Relaxed structures from a DFT study of interstitial O near the interface of SiO2 on Si(111)

They can include metastable forms and reference structures, such as a clean host or a free molecule. Learned potentials proposed many of the starting structures, and made any amorphous part.

A periodic cell (H6O86Si182, charge +1, net moment 1 μB), relaxed in HSE06:
274
Lattice="11.5491 0 0 0 13.3358 0 -0.2515 0.7446 30.4363" pbc="T T T"
Si 0.005 6.502 0.517
Si 9.497 3.544 0.55
Si 7.541 0.229 0.657
Si 11.442 0.308 0.713
Si 3.704 6.933 0.714
O 11.533 8.098 0.677
Si 5.595 10.293 0.678
Si 9.54 10.393 0.682
Si 3.824 0.421 0.8
Si 1.989 3.39 0.756
Si 5.669 3.658 0.83
Si 7.632 6.839 0.831
Si 1.897 10.446 0.765
Si 7.609 9.17 1.331
Si 7.596 2.46 1.41
Si 11.458 2.517 1.451
Si 1.924 5.629 1.474
Si 9.564 5.697 1.489
Si 3.718 9.16 1.51
Si 5.661 12.481 1.516
Si 1.883 12.64 1.497
Si 9.495 12.574 1.476
Si 5.645 5.874 1.579
Si 11.487 9.472 1.551
Si 3.869 2.51 1.774
Si 7.612 9.164 3.734
Si 7.63 2.482 3.793
Si 11.462 2.498 3.823
Si 1.85 5.775 3.832
Si 9.581 5.793 3.834
Si 1.847 12.529 3.85
Si 9.53 12.501 3.828
Si 5.671 5.841 3.907
Si 3.766 9.159 3.855
Si 11.473 9.179 3.869
Si 5.68 12.498 3.863
Si 3.788 2.5 4.056
Si 9.544 1.384 4.62
Si 7.628 4.711 4.6
Si 1.846 8.022 4.602
Si 9.53 8.046 4.579
Si 5.709 8.076 4.629
Si 3.756 11.388 4.644
Si 7.616 11.367 4.601
Si 11.467 11.408 4.629
Si 1.82 1.388 4.686
Si 5.739 1.37 4.683
Si 3.767 4.739 4.724
Si 11.483 4.696 4.657
Si 1.827 1.378 7.033
Si 5.722 1.366 7.021
Si 9.545 1.381 6.978
Si 3.773 4.726 7.049
Si 7.629 4.717 6.957
Si 11.479 4.711 7
Si 1.849 8.031 6.955
Si 9.538 8.045 6.952
Si 5.708 8.066 6.983
Si 3.763 11.383 6.998
Si 7.625 11.368 6.961
Si 11.464 11.394 6.979
Si 1.832 10.256 7.749
Si 7.642 0.246 7.777
Si 3.775 0.272 7.794
Si 11.452 0.264 7.803
Si 1.847 3.605 7.803
Si 5.72 3.604 7.765
Si 9.546 3.606 7.757
Si 7.622 6.938 7.77
Si 11.473 6.944 7.756
Si 3.781 6.957 7.777
Si 5.701 10.283 7.777
Si 9.55 10.266 7.763
Si 1.849 3.604 10.142
Si 5.728 3.603 10.105
Si 9.548 3.609 10.101
Si -0.063 6.943 10.113
Si 3.781 6.942 10.119
Si 7.622 6.94 10.133
Si 1.826 10.249 10.1
Si 5.703 10.278 10.13
Si 9.552 10.271 10.127
Si 7.63 13.582 10.123
Si 3.775 0.271 10.155
Si 11.447 0.256 10.153
Si -0.09 2.493 10.895
Si 3.802 2.522 10.895
Si 7.647 2.472 10.888
Si 1.865 5.829 10.916
Si 5.694 5.815 10.913
Si 9.566 5.837 10.886
Si -0.087 9.149 10.948
Si 3.767 9.167 10.88
Si 7.634 9.171 10.92
Si 1.838 12.465 10.889
Si 5.708 12.492 10.94
Si 9.528 12.482 10.968
Si -0.085 2.493 13.232
Si 3.817 2.549 13.237
Si 7.661 2.464 13.231
Si 9.585 5.838 13.228
Si 3.76 9.162 13.215
Si 1.827 12.447 13.231
Si 1.878 5.823 13.273
Si 5.686 5.801 13.268
Si -0.101 9.137 13.32
Si 7.639 9.173 13.276
Si 5.705 12.492 13.301
Si 9.5 12.489 13.337
Si 1.888 1.377 13.842
Si 7.669 4.702 13.93
Si 5.696 8.052 13.947
Si 5.719 1.409 14.028
Si -0.05 4.71 14.027
Si 3.769 11.366 14.03
Si 9.573 1.392 14.12
Si 1.87 8.043 14.056
Si 9.514 8.019 14.132
Si 11.431 11.376 14.077
Si 3.772 4.736 14.189
Si 7.59 11.359 14.194
Si 1.927 1.35 16.121
Si 7.695 4.662 16.237
Si 5.689 8.049 16.258
Si 5.712 1.418 16.367
Si -0.015 4.722 16.37
Si 1.877 8.044 16.404
Si 3.736 11.351 16.372
Si 11.366 11.366 16.431
Si 9.599 1.415 16.507
Si 9.476 7.949 16.52
Si 3.771 4.741 16.628
Si 7.544 11.336 16.609
Si 3.798 13.592 17.034
Si 7.452 6.796 17.146
Si 1.767 10.284 17.102
Si 0.07 13.63 17.064
Si 1.82 3.455 17.157
Si 5.808 3.651 17.155
Si 9.623 3.69 17.237
Si -0.037 6.937 17.173
Si 7.608 13.649 17.179
Si 3.855 7.063 17.311
Si 5.558 10.162 17.279
Si 9.486 10.163 17.318
H 3.744 13.629 18.512
O 0.542 0.467 18.637
O 1.536 2.994 18.727
O 6.922 6.475 18.692
O 1.657 10.317 18.728
O 7.419 0.525 18.797
O 6.16 3.886 18.754
O 9.737 3.928 18.867
O 4.139 7.458 18.906
O 5.249 9.856 18.885
O 9.539 9.934 18.956
Si 0.185 6.834 19.503
Si 1.197 1.637 19.551
Si 6.577 5.185 19.642
H 1.233 5.851 19.854
Si 4.546 8.737 19.86
O 10.275 6.284 20.038
O 0.619 8.296 20.105
O 7.992 11.673 20.072
Si 9.537 4.838 20.208
Si 1.624 9.576 20.156
Si 8.023 13.278 20.163
O 2.531 1.085 20.268
O 9.524 13.817 20.348
Si 8.906 10.38 20.379
O 7.945 4.928 20.452
O 3.151 9.207 20.522
O 5.323 5.389 20.648
O 0.118 1.921 20.707
O 5.543 8.496 21.13
O 7.994 9.246 21.067
O 1.122 10.661 21.226
Si 10.631 0.913 21.432
O 10.064 10.729 21.422
O 7.181 13.768 21.409
O 10.15 4.169 21.519
O 4.749 1.333 21.561
Si 3.155 1.436 21.709
O -0.156 12.918 21.92
Si -0.115 11.31 22.017
O 2.712 2.933 22.143
Si 6.717 9.154 22.06
Si 5.188 5.511 22.258
Si 6.023 0.848 22.41
O 1.364 6.73 22.528
O 10.02 1.797 22.648
O 6.308 10.616 22.616
O 6.631 6.089 22.674
O 3.927 6.432 22.717
Si 10.436 3.36 22.872
H 0.565 7.107 22.894
O 2.618 13.751 22.851
O 5.116 4.094 23.027
O 0.425 3.446 23.255
O 6.589 2.001 23.367
O 5.612 12.965 23.352
Si 1.989 3.376 23.53
O 7.097 8.39 23.455
Si 2.54 6.317 23.565
O 0.008 10.88 23.55
Si 6.051 11.535 23.915
Si 7 6.879 24.019
Si 5.975 3.273 24.115
O 9.683 4.04 24.11
O 2.472 4.793 24.07
Si 2.248 0.687 24.412
O 2.328 2.276 24.661
O 8.382 6.317 24.675
O 0.731 13.583 24.686
O 7.205 4.046 24.779
O 4.81 11.028 24.807
O 2.337 7.172 24.932
O 7.346 11.67 24.891
H 9.836 13.084 24.931
O 5.749 6.604 25.035
Si 0.703 10.581 24.963
O 2.288 10.848 24.969
Si 8.62 4.743 25.067
O 4.996 2.878 25.335
O 0.522 9.021 25.262
O 3.289 13.226 25.351
Si 3.537 11.646 25.584
Si 11.103 13.046 25.658
Si 1.394 7.9 26.02
O 0 11.53 26.063
Si 7.554 11.854 26.49
O 9.056 4.566 26.612
Si 5.645 6.277 26.621
O 0.24 7.034 26.779
Si 5.105 3.253 26.901
O 8.951 11.156 26.934
O 7.523 13.416 26.907
O 5.787 4.722 27.024
O 10.98 13.943 26.982
O 4.241 6.752 27.229
O 6.862 7.147 27.182
O 2.339 8.514 27.187
O 3.764 11.447 27.176
O 6.364 11.117 27.265
O 5.969 2.118 27.641
O 3.667 3.294 27.609
O 8.539 2.301 27.808
O 10.949 3.135 27.812
Si 7.31 1.292 27.949
O 1.592 1.755 27.934
Si 9.417 3.639 27.887
O 9.335 6.978 27.884
O 10.643 9.212 27.927
Si 10.828 7.58 27.967
Si 3.65 8.032 27.997
O 4.772 9.181 28.015
Si 4.99 10.774 27.993
Si -0.005 1.647 28.057
Si 9.351 10.182 28.166
Si 7.904 7.601 28.283
O 8.082 9.199 28.402
Si 2.72 2.61 28.703
O 9.186 4.355 29.331
O -0.097 7.014 29.347
O 7.247 0.743 29.466
O 11.127 1.083 29.512
O 3.304 7.644 29.518
O 9.528 11.096 29.484
O 5.072 11.296 29.512
O 3.549 1.562 29.633
O 2.013 3.776 29.599
O 7.308 7.121 29.69
H 1.585 11.131 29.713
H 5.252 4.391 29.788

A periodic cell (H6O85Si182), relaxed in r2SCAN:
273
Lattice="11.5491 0 0 0 13.3358 0 -0.2515 0.7446 30.4363" pbc="T T T"
Si 9.512 10.26 0.398
Si 0.009 6.43 0.541
Si 7.557 0.176 0.63
Si 9.497 3.546 0.551
Si 11.435 0.271 0.68
Si 1.986 3.327 0.734
Si 3.672 6.896 0.706
O 0.158 8.021 0.692
Si 5.566 10.265 0.7
Si 1.886 10.439 0.717
Si 3.837 0.385 0.754
Si 5.665 3.615 0.792
Si 7.596 6.798 0.809
Si 7.595 9.13 1.271
Si 9.51 12.44 1.347
Si 7.601 2.421 1.38
Si 11.442 2.479 1.429
Si 11.452 9.448 1.429
Si 1.921 5.548 1.472
Si 9.538 5.696 1.499
Si 3.679 9.125 1.503
Si 5.663 12.455 1.509
Si 1.887 12.626 1.46
Si 5.616 5.829 1.557
Si 3.87 2.461 1.742
Si 7.597 9.138 3.69
Si 9.525 12.443 3.737
Si 7.624 2.459 3.77
Si 11.453 2.471 3.805
Si 1.838 5.747 3.825
Si 9.566 5.78 3.84
Si 3.741 9.136 3.845
Si 11.436 9.182 3.782
Si 1.842 12.508 3.821
Si 5.657 5.811 3.89
Si 5.674 12.483 3.856
Si 3.782 2.475 4.03
Si 9.532 1.332 4.562
Si 7.613 4.686 4.588
Si 11.465 4.669 4.643
Si 1.802 8.01 4.554
Si 9.515 8.039 4.552
Si 5.691 8.051 4.597
Si 7.609 11.338 4.564
Si 3.744 11.367 4.624
Si 11.453 11.388 4.592
Si 1.813 1.364 4.664
Si 5.729 1.353 4.671
Si 3.753 4.711 4.712
Si 9.54 1.348 6.937
Si 7.621 4.697 6.948
Si 1.826 8.018 6.921
Si 9.532 8.036 6.934
Si 7.624 11.35 6.936
Si 1.824 1.36 7.018
Si 5.719 1.353 7.013
Si 3.767 4.707 7.04
Si 11.471 4.69 6.989
Si 5.701 8.049 6.959
Si 3.757 11.367 6.983
Si 11.458 11.377 6.953
Si 9.536 3.575 7.732
Si 3.763 6.944 7.748
Si 11.458 6.926 7.74
Si 1.821 10.239 7.728
Si 7.634 0.226 7.758
Si 11.443 0.245 7.781
Si 3.768 0.255 7.782
Si 1.837 3.587 7.792
Si 5.711 3.587 7.762
Si 7.614 6.924 7.75
Si 5.695 10.265 7.754
Si 9.543 10.253 7.75
Si 3.776 0.261 10.149
Si 1.847 3.592 10.138
Si 5.727 3.593 10.107
Si 9.547 3.591 10.086
Si -0.066 6.933 10.104
Si 3.775 6.935 10.101
Si 7.622 6.932 10.122
Si 1.825 10.239 10.087
Si 5.704 10.268 10.115
Si 9.553 10.263 10.122
Si 7.632 13.571 10.113
Si 11.447 13.581 10.141
Si 3.796 2.511 10.892
Si 7.644 2.459 10.883
Si 11.454 2.481 10.889
Si 1.859 5.819 10.907
Si 5.688 5.809 10.9
Si 9.56 5.82 10.871
Si -0.09 9.139 10.938
Si 3.763 9.157 10.867
Si 7.63 9.162 10.911
Si 1.833 12.454 10.878
Si 5.707 12.48 10.931
Si 9.525 12.473 10.962
Si -0.082 2.488 13.235
Si 3.819 2.543 13.24
Si 7.667 2.461 13.234
Si 9.588 5.83 13.222
Si 3.766 9.159 13.211
Si 1.832 12.444 13.226
Si 1.882 5.821 13.272
Si 5.692 5.802 13.264
Si -0.093 9.136 13.318
Si 7.642 9.172 13.276
Si 5.712 12.488 13.3
Si 9.507 12.488 13.339
Si 1.886 1.371 13.844
Si 7.668 4.698 13.929
Si 5.697 8.05 13.949
Si 5.72 1.405 14.025
Si -0.048 4.706 14.029
Si 3.771 11.362 14.025
Si 9.574 1.388 14.13
Si 1.873 8.04 14.055
Si 9.516 8.013 14.118
Si -0.117 11.374 14.074
Si 3.774 4.734 14.185
Si 7.594 11.358 14.199
Si 1.933 1.355 16.128
Si 7.707 4.671 16.244
Si 5.701 8.06 16.267
Si 5.721 1.426 16.37
Si -0.003 4.723 16.382
Si 1.896 8.05 16.413
Si 3.75 11.356 16.374
Si 11.383 11.374 16.435
Si 9.61 1.419 16.53
Si 9.489 7.956 16.511
Si 3.787 4.751 16.637
Si 7.562 11.346 16.63
Si 3.803 13.596 17.035
Si 7.463 6.807 17.145
Si 1.777 10.289 17.101
Si 0.077 13.633 17.084
Si 1.836 3.461 17.16
Si 5.815 3.657 17.161
Si 9.628 3.695 17.246
Si -0.03 6.945 17.169
Si 7.608 13.662 17.196
Si 3.868 7.071 17.327
Si 5.569 10.173 17.286
Si 9.503 10.163 17.316
H 3.749 13.63 18.515
O 0.563 0.463 18.665
O 1.579 2.993 18.74
O 6.939 6.495 18.704
O 1.667 10.332 18.735
O 7.403 0.56 18.822
O 6.166 3.896 18.768
O 9.743 3.938 18.886
O 4.158 7.472 18.93
O 5.26 9.878 18.903
O 9.573 9.906 18.962
Si 0.176 6.855 19.498
Si 1.225 1.641 19.565
Si 6.582 5.203 19.645
H 1.216 5.865 19.863
Si 4.556 8.759 19.877
O 10.26 6.317 20.042
O 8.027 11.683 20.02
O 0.616 8.313 20.123
Si 9.536 4.861 20.216
Si 1.628 9.59 20.161
Si 8.037 13.287 20.163
O 2.549 1.077 20.304
O 9.531 0.518 20.353
Si 8.929 10.389 20.366
O 7.942 4.937 20.475
O 3.154 9.217 20.541
O 5.319 5.429 20.646
O 0.14 1.958 20.714
O 8.004 9.278 21.083
O 5.545 8.552 21.168
O 1.136 10.684 21.235
Si 10.646 0.951 21.433
O 10.074 10.767 21.419
O 10.167 4.21 21.533
O 7.205 13.698 21.45
O 4.771 1.246 21.634
Si 3.178 1.408 21.748
O -0.135 12.956 21.917
Si -0.102 11.345 22.012
Si 6.732 9.209 22.085
O 2.761 2.918 22.179
Si 5.189 5.562 22.254
Si 6.086 0.84 22.469
O 1.353 6.709 22.539
O 10.039 1.831 22.659
O 6.637 6.144 22.662
O 3.921 6.476 22.723
O 6.366 10.681 22.666
Si 10.46 3.396 22.882
H 0.538 7.067 22.897
O 2.616 13.735 22.89
O 5.122 4.144 23.026
O 6.655 2.083 23.306
O 0.456 3.478 23.255
Si 2.019 3.387 23.55
O 7.104 8.438 23.482
O 5.779 13.029 23.542
Si 2.538 6.332 23.583
O 0.007 10.927 23.553
Si 7.002 6.917 24.02
Si 6.143 11.542 24.02
Si 5.999 3.313 24.092
O 9.71 4.077 24.128
O 2.513 4.804 24.092
Si 2.244 0.697 24.447
O 2.33 2.288 24.694
O 8.387 6.358 24.679
O 0.718 13.603 24.697
O 7.216 4.092 24.78
O 2.305 7.187 24.95
O 4.846 11.053 24.851
H 9.817 13.057 24.907
O 5.735 6.624 25.014
Si 0.706 10.618 24.962
O 2.297 10.874 24.958
O 7.433 11.552 25.03
Si 8.632 4.784 25.072
O 5.023 2.874 25.304
O 0.508 9.06 25.261
O 3.289 13.243 25.391
Si 3.546 11.658 25.6
Si 11.075 13.059 25.65
Si 1.378 7.948 26.036
O -0.011 11.551 26.074
O 9.055 4.605 26.622
Si 5.623 6.306 26.603
Si 7.584 11.874 26.624
O 0.214 7.129 26.825
Si 5.096 3.27 26.873
O 7.504 13.472 26.863
O 10.914 13.986 26.947
O 5.766 4.748 27
O 4.214 6.778 27.204
O 6.832 7.198 27.158
O 2.345 8.577 27.179
O 3.737 11.433 27.193
O 8.961 11.299 27.294
O 6.351 11.172 27.362
O 5.963 2.159 27.644
O 3.644 3.287 27.556
O 8.534 2.336 27.832
O 10.952 3.163 27.811
O 9.304 7.05 27.847
Si 7.301 1.324 27.94
O 1.581 1.734 27.875
Si 9.419 3.675 27.896
Si -0.019 1.662 28.028
Si 10.798 7.629 28.033
Si 3.637 8.051 28.001
Si 4.959 10.788 28.038
O 4.78 9.185 28.053
O 10.609 9.27 28.162
Si 7.864 7.621 28.286
O 8.012 9.22 28.487
Si 9.302 10.229 28.493
Si 2.714 2.581 28.659
O 9.19 4.407 29.328
O -0.153 6.934 29.363
O 7.224 14.046 29.429
O 11.126 1.067 29.472
O 3.259 7.625 29.502
O 4.98 11.323 29.549
O 3.555 1.53 29.577
O 1.999 3.735 29.563
H 5.241 4.355 29.748
O 7.279 7.051 29.666
H 1.618 11.129 29.659
